Compound; Space group; System; Method; Remark; Result
cubic NiAl (nickel monoaluminide); Pm-3m, No. 221; freestanding 1.29-nm-thick (100)-oriented thin film, 9-atomic-layer slab with two Al-terminated surfaces; r²SCAN; this method missed its lab check on elements' work functions; work function 3.90 eV
free-standing graphene with a divacancy whose 4 rim atoms are replaced by N; -; in a periodic sheet of 70 atoms; r²SCAN+rVV10; -; work function 4.51 eV
CN-covered Ir(211); -; surface cell area 1.09 nm²; rev-vdW-DF2; "the surface itself rearranges; may be far too high, as forms that rebuild the surface were set aside"; "work function at a coverage of 16.4 per nm² 9.55 eV; layer-averaged Bader charge of the adsorbates at a surface density of 16.4 nm⁻² -0.33 e"
an adlayer of CH3 on Mo(111); -; 1.2 nm² cell; rev-vdW-DF2; -; "work function at a coverage of 0.8 per nm² 4.12 eV; layer-averaged Bader charge of the adsorbates at a surface density of 0.8 nm⁻² -0.52 e; work function at a coverage of 3.3 per nm² 3.72 eV; layer-averaged Bader charge of the adsorbates at a surface density of 3.3 nm⁻² -0.54 e; work function at a coverage of 5.8 per nm² 3.67 eV; layer-averaged Bader charge of the adsorbates at a surface density of 5.8 nm⁻² -0.52 e"
orthorhombic TiSi2 (titanium disilicide); Cmcm, No. 63; freestanding 0.9-nm-thick (010)-oriented thin film, 6 atomic layers, Si termination top and bottom, bulk-truncated d12(Si–Ti) = 1.99 Å; r²SCAN; this method missed its lab check on elements' work functions; work function 5.24 eV
coherently strained Al film on clean Ta-terminated θ-TaN(0001); -; 1 ML; r²SCAN+rVV10; the slab's magnetism may be an artefact; "work function Φ 4.20 eV; shortest bond from the contact layer to a substrate Ta atom 2.84 angstrom; net Bader charge per atom of the first layer 0.00 e; layer-resolved Hirshfeld spin moment per atom of the top layer, absolute value 0.21 Bohr magnetons"
an adlayer of atomic P on Al-terminated θ-CuAl2(001); -; 1.46 nm² cell; rev-vdW-DF2; "the surface itself rearranges; may be far too high, as forms that rebuild the surface were set aside"; "work function at a coverage of 10.9 per nm² 5.18 eV; layer-averaged Bader charge of the adsorbates at a surface density of 10.9 nm⁻² -1.08 e; work function at a coverage of 13.7 per nm² 5.17 eV; layer-averaged Bader charge of the adsorbates at a surface density of 13.7 nm⁻² -0.71 e"
one Li atom on free-standing monolayer graphene with a single C vacancy at 4% biaxial stretching; -; adatom at its adsorption site, supercell with 71 sheet atoms; r²SCAN+rVV10; -; work function Φ from the vacuum level on the atom's side 4.18 eV